Computed values

Compound & Space group & Case & Functional & Strain energy E$_{s}$ [meV/atom] & Average in-plane stress (tensile positive) [GPa] \\
\hline
cubic SrTiO3 & Pm-3m & -4.5% biaxial strain in the (111) plane, other dimensions held & rigid-ion Morse (force field) & 73.46 & -24.23 \\